At the hybrid DFT (HSE06) level, the point defect Sc_Hf in baddeleyite-type HfO2 (charge -1) shows a distance from Sc to O (the 5th nearest O) of 2.21 Å, a stretching force constant between Sc and O (the 5th nearest O) of 1.0 eV/Å², a distance from Sc to O (the 6th nearest O) of 2.26 Å, a stretching force constant between Sc and O (the 6th nearest O) of -0.7 eV/Å², a distance from Sc to O (the 7th nearest O) of 2.31 Å and a stretching force constant between Sc and O (the 7th nearest O) of -0.7 eV/Å².
At the DFT (PBEsol) level, Sc on In's site in ZnInGaO4 in R3m (ordered model, neutral) shows a distance from Sc to O (the 5 nearest O) of 2.14 Å, a stretching force constant between Sc and O (the 5 nearest O) of 2.5 eV/Å², a distance from Sc to O (the 6th nearest O) of 2.15 Å and a stretching force constant between Sc and O (the 6th nearest O) of 2.4 eV/Å².